Computed values

Task: estimate the the study of a defect (r²SCAN, against HSE06's band edges) result for a Co atom occupying a Zn lattice site (CoZn) in spinel zinc gallium oxide.
Answer: defect formation energy (DFE) with EF at the center of the band gap, under defect-favoring growth conditions -0.08 eV

Q: What does the study of a defect (r²SCAN+rVV10, against HSE06's band edges, with one trapped carrier's self-interaction removed) give for Li on Zn's site in Zn3(OH)2S2 [Fdd2]?
A: The defect formation energy (DFE) with EF at the center of the band gap, under defect-favoring growth conditions is 1.07 eV.